O-deficient site (V_O) with added N close to the a-SiO2/a-InGaZnO4 interface, 2.2 angstroms inside the InGaZnO4 (amorphous) from interface 2 by HSE06 (remark: one site in one model; the glass itself may hold the carrier; the passivant doesn't stay bonded at the defect; includes a wider rearrangement of the stack; an unsure charge correction; this method missed its lab check) -> transition level above valence band of amorphous InGaZnO4 (+5/+4) 1.64 eV, transition level above valence band of amorphous InGaZnO4 (+4/0) 1.91 eV
carbon on the oxygen site with added fluorine near the interface of a-HfO2 on a-InGaZnO4, 3.1 angstroms inside the InGaZnO4 (amorphous) from interface 1 by HISS (remark: one site in one model; one charge is only metastable; includes a wider rearrangement of the stack; an unsure charge correction; the same calculation in HSE06 missed its lab check) -> transition level above valence band of amorphous InGaZnO4 (+5/+3) 4.64 eV
N on O's site with added H near the interface of amorphous Al2O3 on amorphous InGaZnO4, 2.7 Å into the amorphous Al2O3 from interface 1 by r2SCAN (remark: one site in one model; one charge is only metastable; the passivant doesn't stay bonded at the defect; includes a wider rearrangement of the stack; an unsure charge correction; its depth differs with its charge; the same calculation in HSE06 missed its lab check) -> transition level above valence band of amorphous InGaZnO4 (+5/+4) 1.60 eV